First-principles data

- OH/H-terminated Si(100)-(2×1) (one of each per dimer, all OH on the same side of the dimer row), band of the symmetric Hf-O stretch of O bonded to Hf and Si (mixed with the Si-O stretch of O bonded to Hf and Si; one mode per cell) at the reacting site after the step O-H* + O-HfCl3* → (O)2HfCl2* + HCl (earlier: HfCl4 binds at O-H and loses Cl as HCl), 1.2 nm² cell: r2SCAN+rVV10 (remark: not checked against measurements; the product may have lower forms) IR band intensity per simulation cell (electric field along the surface normal) 0.2 km/mol
- hydroxylated α-cristobalite SiO₂(101) (single silanols, 4.9 OH/nm²), band of the Si-O stretch of OH bonded to Hf and Si (one mode per cell) at the reacting site after the step O-Hf(C5H5)(OH)2* + H2O → O-Hf(OH)3* + CpH (earlier: HfCp(NMe2)3 binds at O-H and loses NMe2 as HNMe2, then H2O replaces the grafted group's NMe2 with OH, releasing HNMe2 (twice)), 1.6 nm² cell: r2SCAN+rVV10 (remark: not checked against measurements; the product may have lower forms) IR band intensity per simulation cell (electric field along the surface normal) 7.3 km/mol
- pristine Ru(0001), band of the C-H stretch of CH3 bonded to Ru and Si (the lower in wavenumber of 2 such; 2 modes per cell) at the reacting site after the step SiHMe3 → SiMe3* + H*, 1.0 nm² cell: r2SCAN+rVV10 (remark: not checked against measurements; the product may have lower forms) IR band intensity per simulation cell (electric field along the surface normal) 1.5 km/mol
- fluorinated wurtzite ZnO(10-10), with 11.9 F per nm², band of the antisymmetric Zn-O stretch of O bonded to four Zn (8 modes per cell), 1.3 nm² cell: GGA-PBEsol (remark: not checked against measurements) IR band intensity per simulation cell (electric field along the surface normal) 70 km/mol
- amorphous InGaZnO₄ with 6.9 OH/nm², band of the bend of OH bonded to Ga and In (the 2nd highest in wavenumber of 4 such; one mode per cell) at the reacting site before the step O-H* + MoO2Cl2 → O-MoO2Cl* + HCl, 1.2 nm² cell: GGA-PBEsol (remark: not checked against measurements; one small patch, and a learned potential made the glass; rough, from few k-points) in-plane IR intensity per cell (x + y) 140 km/mol
- β-Si₃N₄(0001) covered with NH₂ (6.0 nm⁻²) and NH (6.0 nm⁻²), band of the symmetric N-H stretch of weakly hydrogen-bonded NH2 bonded to Si (2 modes per cell) at the reacting site after the step N-H* + HfI4 → N-HfI3* + HI, 1.5 nm² cell: GGA-PBEsol (remark: not checked against measurements; the product may have lower forms; rough, from few k-points) in-plane IR intensity per cell (x + y) 980 km/mol
- hydrogen-terminated germanium (111) with one hydrogen atom on every surface atom, band of the antisymmetric N-C stretch of CH3 bonded to N (3 modes per cell) at the reacting site after the step Ge-H* + Hf(NMe2)4 → Ge-Hf(NMe2)3* + HNMe2, 1.2 nm² cell: GGA-PBEsol (remark: not checked against measurements; the product may have lower forms) IR band intensity per simulation cell (electric field along the surface normal) 4.8 km/mol
- adsorbate-free MgO(100), band of the symmetric N-C stretch of CH3 bonded to N (one mode per cell) at the reacting site after the step SiMe3(NMe2) → SiMe3* + NMe2*, 1.4 nm² cell: HSE06-D3(BJ) (remark: not checked against measurements; the product may have lower forms) IR band intensity per simulation cell (electric field along the surface normal) 8.5 km/mol